Calculated properties

monoclinic O3SbSc (C2/m, No. 12)
functional: PBEsol
E_f: -2.40 eV/atom

Hg2Mg4SeTe5 (P3m1)
functional: PBEsol
E_f: -0.61 eV/atom

cubic AlPtV (F-43m, No. 216)
functional: r²SCAN
E_f: -0.65 eV/atom

hexagonal lanthanum fluorosulfide (LaSF) (P63/mmc, No. 194)
functional: AM05
E_f: -3.13 eV/atom